DFT results

Ba4Ca4ZnCd3 (Cm) by vdW-DF-C09 (remark: doubtful: it includes the strain energy of another functional's geometry) → energy of mixing from BaCaZn and BaCaCd in the Cmcm structure 3.603 meV/atom